## aqueous-phase Br2 oxidation of the Si(OH)3-SiH3 cluster model of Si at its Si-Si bond, 3 additional explicit water molecules, 1 M etchant, single-step oxidation
ωB97M-V/C-PCM//B3LYP-D4 results
remark: this method missed its lab check; the change with temperature is unreliable
log10 of the Eyring rate per bond in s⁻¹ (80 °C, 1 mol/L of etchant): -0.9

## gas-phase dissociative electron attachment e⁻ + InMe2(NSi2H6) → InMe(NSi2H6)⁻ + CH3
ωB97M-V//ωB97X-D3(BJ) results
remark: not checked against measurements
thermochemical threshold energy at 0 K: 0.59 eV

## gas-phase reaction RuH2(PF3)4 → Ru(PF3)4 + H2
optB88-vdW//PBE0-D3(BJ) results
remark: not checked against measurements
reaction enthalpy at 298 K: 129.2 kJ/mol

## beta-silicon nitride [P63/m, hexagonal], C_Si-C_Si complex, charge +1, spin 1/2, about Cs symmetry, nucleus: N with 1 C at 1.46 Å and 1 Si at 1.79 Å, with the most spin
DD-PBE0 on HSE06 geometries results
isotropic ¹⁴N hyperfine coupling a: 34.1 MHz
axial ¹⁴N hyperfine coupling b (A∥ = a + 2b): 40.0 MHz
quadrupole coupling eQVzz/h of ¹⁴N: -5.52 MHz
net spin on the atom (in its Voronoi cell): 0.804 electrons

## Si(110) surface with each topmost Si atom bonded to one H atom, etch step (*Si)(*SiH)SiF2 + HF(g) + HF(g) → (*SiH)SiF3 + *SiH + HF(g) (HF breaking the Si-Si back bond, with a second HF as the proton's relay; once the site has reacted with 1 HF), simulation box with 1.25 nm² in-plane area
HSE06-D3(BJ)//r2SCAN+rVV10 results
remark: r2SCAN+rVV10 missed its lab check on barriers; a higher saddle may lie on the way
activation barrier (from the adsorbed state): 1.53 eV
transition-state energy (relative to the separated reactants): 0.87 eV
reverse barrier (from an intermediate): 2.84 eV

## Ta2O5 with an amorphous structure, reaction Ta-O + H2 → Ta-H + H-O of one molecule with one Ta-O bond, representative scissile bond of 2.02 Å, attacked Ta center 6-fold coordinated by O, departing O 2-fold by Ta with a bond angle of 167°
r2SCAN+rVV10 results
remark: not checked against measurements; a learned potential made the glass; the search is unsure in glasses with a metal
energy of the molecule beside the bond before it reacts (relative to the free gas and the empty glass): -0.05 eV

## C40 molybdenum disilicide, F_i
DD-RSH-CAM results
distance from the F atom to its nearest neighbour, Si (charge +1): 1.74 Å
distance from the F atom to its nearest neighbour, Si (charge -1): 1.66 Å

## dangling bond of O3≡Si• type near the Si(111)/SiO2 interface, 4.8 angstroms inside the SiO2 (amorphous) from interface 2
HSE results
remark: one site in one model; one charge is only metastable; this method missed its lab check
transition level above valence band of Si (0/-1): 1.96 eV

## ruthenium metal [P63/mmc, hexagonal], randomly distributed O interstitials, concentration of 12.0 per 100 host sites
GGA-PBEsol results
density of states at the Fermi level: 0.81 states/(eV atom)

## amorphous mixed oxide of indium, gallium and zinc in the atomic proportions 2:1:2, O atom (bonded to 1 In and 2 Ga; 1.79 Å from the defect) at interstitial H (charge +1; as a hydroxyl; nearest metals Ga at 2.3 Å, Zn at 2.5 Å, In at 2.5 Å, Ga at 2.6 Å and Zn at 2.9 Å)
LAK on r2SCAN geometries results
remark: such values missed their lab check; a learned potential made the glass
quadrupole coupling C_Q of ¹⁷O: 4.05 MHz

## an isolated pair of neutral Ca atoms, lowest electronic state found, classical scattering by the repulsive part of the potential, by centre-of-mass energy
scalar-relativistic r2SCAN results
remark: not checked against measurements
momentum-transfer cross section (at 100 eV): 3.65 Å²
momentum-transfer cross section (at 300 eV): 2.01 Å²
momentum-transfer cross section (at 1000 eV): 0.960 Å²
momentum-transfer cross section (at 3000 eV): 0.427 Å²

## initially bare AlN(10-10), after replacing 2.2 N per nm² by 3 Cl each, 0.93 nm² cell
r2SCAN+rVV10 results
highest occupied level of the slab's upper half (relative to vacuum): -7.23 eV
lowest unoccupied level of the slab's upper half (relative to vacuum): -3.13 eV

## aqueous cleavage of the Si-C bond of Si(OH)3-CH2SiH3 (a cluster model of SiC or SiCO) by F⁻ with NH4⁺, 3 more waters included explicitly, 1 mol dm⁻³ etchant with its components already associated, proceeds associatively
ωB97M-V/C-PCM//B3LYP-D4 results
remark: this method missed its lab check
Gibbs energy barrier at 25 °C (largest rise from the reactants or any minimum reached first): 133.9 kJ/mol
log10 of the Eyring rate per bond in s⁻¹ (25 °C, 1 mol/L of preassociated etchant): -10.7

## vapor-phase elimination of atomic Cl from WCl5(NH2) to give WCl4(NH2)
ωB97M-V//ωB97X-D3(BJ) results
remark: not checked against measurements
bond dissociation energy at 0 K: 1.70 eV

## Ni2Al3 [P-3m1, trigonal], off-center H_Al, crystallographic position 2d, occupied by Al in the ideal crystal
LAK + defect scattering theory results
remark: not checked against measurements
residual resistivity in the dilute limit (averaged over directions): 11.2 μΩ cm per at.%

## Ir/1H-TaS2 free-standing monolayer with one S2 double vacancy, both S atoms of a column removed (one Ir atom)
RPBE on rev-vdW-DF2 geometries results
remark: not checked against measurements; leaving the opening costs more
barrier to pass through the sheet from where it lands: 1.71 eV

## aqueous-phase deprotonation reaction [Ge(H2O)4]²⁺ → [Ge(OH)(H2O)3]⁺ + H⁺
DLPNO-CCSD(T)/CBS//B3LYP-D4 plus ωB97M-V/SMD solvation with no outer waters and a literature proton hydration energy results
remark: the same calculation in ωB97M-V/SMD missed its lab check; the method's mean absolute error on like measurements is 4.4 log units
pKa at 25 °C: -8.6

## aluminum arsenide [F-43m, cubic], three-layer (111) twin lamella, for the two interfaces together
r²SCAN results
expansion normal to the fault: 0.021 Å
step in an electron's potential energy across the fault (going towards the cation face): 0.049 eV

## polar orthorhombic (Pca21) Hf0.5Zr0.5O2 with Y on 6.25% of the cation sites and compensating vacancies on 1.56% of the O sites, clamped to the polar phase's (001) plane at -2% biaxial strain, in its own lowest orientation, one quasi-random Hf15Zr15Y2O63 cell
HSE06 on r2SCAN+rVV10 geometries results
remark: not checked against measurements
highest filled level relative to the polar Pca21 film's (aligned at the anions): -0.07 eV
lowest empty level relative to the polar Pca21 film's (aligned at the anions): -0.04 eV

## a-InGaZnO4 (low density, 5.53 g/cc), O atom (bonded to 1 In, 1 Ga and 1 Zn; 3.54 Å from the defect) at interstitial H (charge -1; as H on metal; nearest metals In at 1.7 Å, Zn at 2.7 Å, In at 2.7 Å, Zn at 3.9 Å and Ga at 3.9 Å)
LAK on r2SCAN geometries results
remark: such values missed their lab check; a learned potential made the glass; usually not the lowest form at this charge; includes a lasting rearrangement of the glass
quadrupole coupling C_Q of ¹⁷O: 4.43 MHz

## gas-phase reaction SeFCl → SeCl + F
CCSD(T)//PBE0-D3(BJ) results
bond dissociation enthalpy at 298 K: 318.9 kJ/mol

## amorphous Ga-Zn mixed oxide with a molar Ga-to-Zn ratio of 1:1, O atom (bonded to 1 Ga and 2 Zn at 1.79 to 1.95 Å), pristine, quenched model 2
r²SCAN results
remark: such values missed their lab check; a learned potential made the glass; the sign means little, as η is near 1
quadrupole coupling C_Q of ¹⁷O: -4.73 MHz
field-gradient asymmetry η: 0.90

## gas-phase reaction SnF4(AsH3) → SnF4 + AsH3
CCSD(T)//PBE0-D3(BJ) results
remark: not checked against measurements
bond dissociation enthalpy at 298 K: 35.6 kJ/mol

## clean α-Al2O3(0001), surface O atom (bonded to 3 Al, and to Al of the adsorbate; 0.1 Å below the adsorbate-free surface's top heavy atom; one of 3 alike) beside intact adsorbed AlMe2Cl, adsorbed at an areal density of 0.73/nm²
r2SCAN ΔSCF on r2SCAN+rVV10 geometries results
remark: its lab check passed, but had no case like this
core-level O 1s binding energy (from the vacuum level of the adsorbate-free surface, calibrated to one measured line): 536.29 eV
core-level O 1s binding-energy shift (relative to the substrate's own line): 0.95 eV
initial-state part of the O 1s shift (relative to the substrate's own line): 0.74 eV
final-state (screening) part of the O 1s shift (relative to the substrate's own line): 0.21 eV